Computed values

BaO6SrTiZr [#85]; PBE; conduction-band effective mass: 0.63 m_e
CdO4SiZn [#74]; WC; conduction-band effective mass: 0.24 m_e
AlGaN4Sc2 [#44]; PBEsol (remark: doubtful); conduction-band effective mass: 0.26 m_e
Bi2Te3 [#166], biaxial ε_∥ = +0.75%, (0001) plane; PBE+D3(BJ) (remark: doubtful: the gap is so narrow that the bands may be inverted); conduction-band effective mass: 0.08 m_e; vs observed: unstrained Bi2Te3 (tetradymite, R-3m): electron mass = 0.58 m_e (density-of-states)
1T-HfS2 [P-3m1], +2% uniaxial strain along [1-100]; PBE+D3(BJ); conduction-band effective mass: 0.55 m_e
AlAsGaP [#6], [010] axis strained uniaxially by -1.5%; PBEsol; conduction-band effective mass: 0.30 m_e
rocksalt INa; MS2; conduction-band effective mass: 0.29 m_e
BiKO6Ti2 [#225], pressurized to 2 GPa; r2SCAN; conduction-band effective mass: 0.31 m_e